First-principles data

compound & system & method & remark & core-level Hf 4f7/2 binding energy (from the vacuum level of the adsorbate-free surface, calibrated to one measured line) [eV] \\
\hline
pristine (001) facet of m-HfO2 & surface Hf atom (bonded to 5 O, and to N of the adsorbate; 0.9 Å below the adsorbate-free surface's top heavy atom) beside intact adsorbed N2, 0.95 nm⁻² coverage & HSE06 ΔSCF on r²SCAN+rVV10 geometries & its lab check passed, but had no case like this; the surface is metastable, as it has a lower form; its calibration, in a metal, may not carry over; less sure for a transition metal in a compound & 22.24 \\